Calculated properties

At the GGA-PBEsol level, a single Ru adatom on Cu(111) with Sb in a quarter of its top layer (remark: not checked against measurements; the adatom is metastable, as it's lower once it enters or rearranges the surface; the added element's arrangement is assumed) shows a barrier for exchange with a surface atom of 0.862 eV.
According to r2SCAN meta-GGA, the antiphase boundary on (3 1 0) with displacement vector 1/2[1 -1 1] in CsCl-type NiAl (remark: not checked against measurements) has an antiphase boundary energy of 1.207 J/m².
At the rev-vdW-DF2 level, one Na atom on free-standing monolayer 1H-TaS2 with one S vacancy in the upper face (where it lands from above, in a periodic sheet of 47 atoms) shows a work function (on the atom's side) of 4.94 eV.
According to r2SCAN meta-GGA, an ordered alloy with C substituting for 1 of 32 Si atoms in silicon (Si) in Fd-3m (neutral Si31C cell of symmetry I-43m, in tension along [111], other stresses relaxed) has a strain energy (at 1% tensile strain) of 1.2 meV/atom, a strain energy (at 2.5% tensile strain) of 7.5 meV/atom, a strain energy (at 5% tensile strain) of 28.9 meV/atom, a strain energy (at 7.5% tensile strain) of 62.9 meV/atom, a strain energy (at 10% tensile strain) of 107.4 meV/atom and a strain energy (at 12.5% tensile strain) of 160.4 meV/atom.